* Cr2NF2Cl (Pmmm): GGA-PBE density of states within about 0.2 eV of the Fermi level 0.326 states/eV per atom, spin polarisation near the Fermi level 58.92 %, largest spin moment on one atom 2.509 μB